Simulation summary

scheelite-type silver perrhenate by SevenNet-l3i5 (machine-learned potential) → formation energy from the elements -1.2 eV/atom [experimental value: formation enthalpy -176 kcal/mol (298 K)]
HfC (hafnium monocarbide) (P6_3mc) by GGA-PBEsol → computed energy gap 0.6 eV
Hf3ZrO8 (Amm2), (001)-plane biaxial strain: -0.8% by GGA-PBE → maximum first-shell O–neighbour separation r_max 2.071 angstrom, out-of-plane strain normal to (001) 0.351 %
In3V5O14 (P31m) by r²SCAN → largest local spin magnetic moment μ_spin 0.000 Bohr magnetons
MnFePtNi5 (P4/mmm), (100)-plane biaxial strain: -3% by PET-OMat-S (machine-learned potential) → E_strain 15.29 meV per atom, half-trace of the in-plane stress tensor (compression negative) -8.320 GPa
Cs2PbSnBr6 (Fm-3m), +0.8% uniaxial strain along [001] by r²SCAN → mh* (harmonic average over directions) 0.122 m_e, E_strain 0.314 meV per atom, σ (uniaxial, tension positive) 0.366 GPa
Y2CaSe4 (Fd-3m) by revPBE (remark: doubtful: it includes the strain energy of another functional's geometry) → formation energy from the elements -1.9 eV/atom
TiVSe2Te2, 2D slab, -1% in-plane biaxial strain by DFT-LDA (remark: doubtful) → WF 4.7 eV
HfTe2 (hafnium ditelluride) (P-3m1), under 8 GPa by PBE+D3(BJ) → near-Fermi-level density of states (DOS, window half-width ≈ 0.2 eV) 0.341 states/eV per atom, ⟨vF⟩ 6.560 10⁵ m/s, free-carrier plasma energy averaged over all directions 4.226 eV, ħω_p,ab 4.790 eV, c-axis Drude plasma frequency 2.774 eV, ρ0λ averaged over transport directions 20.26 10⁻¹⁶ Ω m²
HgZn4S3Se2 (R3m) by LAK (remark: doubtful: it includes the strain energy of another functional's geometry) → formation energy from the elements -0.8 eV/atom
NbNiAl2 (Fm-3m) by r²SCAN → volume 14 Å³ per atom
W2S3Te (Imm2) by PET-OMat-S (machine-learned potential) (remark: doubtful: it includes the strain energy of another functional's geometry) → formation energy from the elements -0.6 eV/atom